First-principles data

| crystal | symmetry | case | theory | remark | result |
|---|---|---|---|---|---|
| BaSrPbS4 | P21/m | - | LDA | doubtful: it includes the strain energy of another functional's geometry | E_form -1.32 eV per atom |
| La₃Pt₂NiIn₃ | P-62m | (10-10)-oriented surface, film thickness 19.7 Å | HISS | - | calculated energy band gap 0.00 eV |
| Sr₃MoO₆ | R-3 | neutral missing O atom (VO) (site 1 of 2), simulation box of 40 atoms | RS-DDH | doubtful | calculated largest gap near EF 2.356 eV |
| IrPdSi2 | P21/m | (110) surface, 8.8 Å film | PBEsol | - | calculated energy band gap 0.00 eV |